According to RPBE ΔSCF on r2SCAN+rVV10 geometries, a C atom (bonded to 3 H and C; one of 12 alike) of intact adsorbed Hf(OtBu)4 on bare Cu(111) (coverage 0.67 per nm²) (remark: not checked against measurements; a charge-transfer final state, so the main line may lie higher) has a core-level C 1s binding-energy shift (relative to C bonded to 3 H and C in gaseous Hf(OtBu)4, after adding the adsorbate-free surface's work function) of -0.59 eV.
At the r2SCAN ΔSCF on r2SCAN+rVV10 geometries level, a C atom (in a molecule with no bond to the surface; bonded to H, N and 2 C; one of 2 alike) of intact adsorbed SiH3(NiPr2) on amorphous InGaZnO4 with 6.9 OH per nm² (coverage 0.86 per nm²) (remark: not checked against measurements; one small patch, and a learned potential made the glass; the surface is metastable, as it has a lower form) shows a core-level C 1s binding-energy shift (relative to C bonded to H, N and 2 C in gaseous SiH3(NiPr2)) of -0.72 eV, an initial-state part of the C 1s shift (relative to C bonded to H, N and 2 C in gaseous SiH3(NiPr2)) of 0.32 eV and a final-state (screening) part of the C 1s shift (relative to C bonded to H, N and 2 C in gaseous SiH3(NiPr2)) of -1.04 eV.
According to r2SCAN ΔSCF on r2SCAN+rVV10 geometries, a C atom (bonded to O, and to Ga of the surface) of intact adsorbed CO on bare GaAs (110) substrate (coverage 0.74 per nm²) (remark: not checked against measurements; less sure, as electrons probably drifted into a level that the hole pulls down) has a C 1s BE shift (reference: C attached to O in CO vapor) of -4.11 eV and a screening contribution to the C 1s binding energy shift with respect to C bound to O in gaseous CO of -5.67 eV.
According to PBEsol ΔSCF on r2SCAN+rVV10 geometries, a C atom (bonded to 3 H and C; one of 2 alike) of intact adsorbed iPrOH on bare monoclinic ZrO2(-111) (coverage 0.75 per nm²) (remark: not checked against measurements) has a carbon 1s binding-energy shift relative to gas-phase (CH3)2CHOH C bonded to 3 H and C, averaged over 2 such atoms of -0.42 eV.
According to r2SCAN ΔSCF on r2SCAN+rVV10 geometries, a C atom (in CH3; bonded to 3 H, and to Si of the surface) of reacted GaMe3 (split into C2H6ClGa (with Cl from the slab, with no bond to the surface) and CH3 (on Si)) on α-cristobalite SiO2(101) with 4.9 Cl per nm² (coverage 0.61 per nm²) (remark: not checked against measurements; other products may be lower) has a shift in carbon 1s binding energy from that of carbon bonded to 3 H and Ga in trimethylgallium vapour of 0.06 eV, an initial-state C 1s core-level binding-energy shift (reference: C bonded to 3 H and Ga in gaseous GaMe3) of 0.70 eV and a relaxation part of the C 1s core-level binding-energy shift relative to C with 3 H and Ga neighbors in isolated gas-phase GaMe3 of -0.64 eV.
At the PBEsol ΔSCF on r2SCAN+rVV10 geometries level, a C atom (in C2HF3O2; bonded to 3 F and C) of reacted CF3COOH (inserted into a surface Si-N bond) on NH2-, OH- and NH-terminated amorphous Si2N2O (1.7, 3.4 and 3.4 per nm², respectively) (coverage 0.85 per nm²) (remark: not checked against measurements; one small patch, and a learned potential made the glass; the surface is metastable, as it has a lower form; other products may be lower) shows a C 1s core-level shift (CLS) from the line of C with bonds to 3 F and to C in gas-phase CF3COOH of -1.87 eV.
According to r2SCAN ΔSCF on r2SCAN+rVV10 geometries, a C atom (bonded to 3 H and O) of intact adsorbed MeOH on pristine β-Si3N4(10-10) (coverage 0.76 per nm²) (remark: not checked against measurements; less sure, as electrons probably drifted into a level that the hole pulls down) has a C 1s binding energy shift relative to C bonded to 3 H and O in gas-phase methanol of 1.44 eV and a final-state (screening) part of the C 1s shift (relative to C bonded to 3 H and O in gaseous MeOH) of -1.37 eV.
At the PBEsol ΔSCF on r2SCAN+rVV10 geometries level, a C atom (in C4H12NSi; bonded to 3 H and C; one of 2 alike) of the adsorbed product of the step Si-H* + SiH2(NEt2)2 → Si-SiH2(NEt2)* + HNEt2 on Si0.5Ge0.5(100)-(2×1) with the dangling bond of every dimer atom saturated by one H (coverage 0.82 per nm²) (remark: not checked against measurements; one random arrangement of the alloy; the product may have lower forms) shows a C 1s CLS referenced to C bonded to 3 H and C in the free SiH2(NEt2)2 molecule of -0.81 eV.
At the HSE06 ΔSCF on r2SCAN geometries level, a complex of a substitutional arsenic impurity at the silicon site and a substitutional chlorine impurity at the carbon site in 4H-silicon carbide (4H polytype, charge +2, on the Si site with 4 C at 1.89 to 1.90 Å and the C site with 4 Si at 1.89 Å, atom: C with 3 Si at 1.88 to 1.91 Å and 1 As at 1.91 Å, 1.9 Å from the defect) (remark: such values missed their lab check) shows a C 1s binding energy shift with respect to the corresponding site in the pristine bulk of 1.22 eV and a C 1s core-level shift with respect to the site-averaged pristine bulk value of 1.19 eV.
At the PBEsol ΔSCF on r2SCAN+rVV10 geometries level, a C atom (bonded to H, 2 C and Hf; one of 6 alike) of intact adsorbed HfCp2Me2 on Ru(0001) (clean surface) (coverage 0.99 per nm²) (remark: not checked against measurements; partly dissociated, with a bond stretched by over 18%) shows a core-level C 1s binding-energy shift (relative to C bonded to H, 2 C and Hf in gaseous HfCp2Me2, after adding the adsorbate-free surface's work function) of -0.51 eV.
At the r2SCAN ΔSCF on r2SCAN+rVV10 geometries level, a C atom (bonded to H, N and C; one of 2 alike) of intact adsorbed pyridine on bare In0.5Ga0.5As (110) substrate (coverage 0.69 per nm²) (remark: not checked against measurements; the alloy is an ordered stand-in; less sure, as electrons probably drifted into a level that the hole pulls down) shows a C 1s CLS vs. C bound to H, N and another C in gas-phase C5H5N of -0.45 eV and a final-state (screening) part of the C 1s shift (relative to C bonded to H, N and C in gaseous pyridine) of -2.14 eV.
According to HSE06 ΔSCF on r2SCAN+rVV10 geometries, a C atom (bonded to O and 2 C; one of 2 alike) of intact adsorbed acetylacetone (enol) on bare Cu2O (111) substrate (coverage 0.81 per nm²) (remark: not checked against measurements; another termination may be more stable; the surface is metastable, as it has a lower form; includes a rearrangement of the slab; less sure, as electrons probably drifted into a level that the hole pulls down) has a ΔE_B(C 1s) relative to C bonded to O and 2 C in the free Hacac molecule, C–O 1.25 Å, C–C 1.43–1.50 Å of -0.81 eV.